Crystal	Symmetry	Method	Result
AlGaNa₂Se₄	I4̄2m	the study of doping limits (r2SCAN, against HSE06's band edges)	n-type doping limit below the conduction-band bottom 1.56 eV
Al₈Cu₁₅GaIn₈S₃₂	P4̄	r2SCANh	calculated band gap with spin-orbit coupling 1.30 eV; density 4.11 g/cm³; energy above competing phases 39 meV/atom
AgInF6	R-3	r2SCAN+rVV10	net moment 0.00 μB per atom
MgN₂Ta (100)	I4₁/amd	r2SCAN	surface energy 1.47 J/m²
Na2PdPtCuAg	Cm	r2SCAN	bulk modulus 84 GPa
BaIrMg	P4/nmm	r2SCAN	volume 25.3 Å³ per atom
InSbSe	P3m1	HSE06	calculated band gap 0.37 eV
As₂Fe₄Na	P4₂/mnm	r2SCAN	largest atomic moment 2.80 μB; magnetisation 0.00 T; size of the spin polarisation at Fermi level 0.00 %; lead of parallel spins over the best other order -52 meV per magnetic atom